Simulation summary

r2SCAN+D4 gives tetragonal CuAgBr₂ [P-4m2, tetragonal] (remark: doubtful: the cell and its end members may not have kept one structure) an excess enthalpy over a mechanical mixture of F-43m AgBr and F-43m CuBr of 4.713 meV atom⁻¹.